formula & case & functional & remark & C_Q (e²qQ/h) of ¹¹⁵In [MHz] & η$_{Q}$ \\
\hline
low-density amorphous structure of InGaZnO$_{4}$ at 5.53 grams per cubic centimetre & In atom (bonded to 5 O; 3.23 Å from the defect) at interstitial H (charge +1; as a hydroxyl; nearest metals Ga at 2.3 Å, In at 2.8 Å, In at 2.9 Å, In at 3.2 Å and In at 3.3 Å) & r2SCAN meta-GGA & such values missed their lab check, which had only other elements; a learned potential made the glass; the sign means little, as η is near 1 & 166 & 0.96 \\